Formula, Functional, Remark, r(Rh···C) of the scissile bond in the transition structure [Å], d(C–O) at the transition state for the incipient bond [Å], "Magnitude of the imaginary vibrational wavenumber at the saddle point, slab kept rigid [cm-1]", net atomic Bader charges summed over the adsorbate in the transition state [e], ΔZPE‡ (forward) [eV]
reaction Rh(EtCp)(CO)2* + O* → Rh(CO)2* + cyclo[C(CH2CH3)(O)CHCHCHCH]* on Rh(111), rev-vdW-DF2, "the saddle is only one stage's, and another may be higher; DFT didn't follow the whole path", 2.84, 1.45, 59, -1.04, -0.06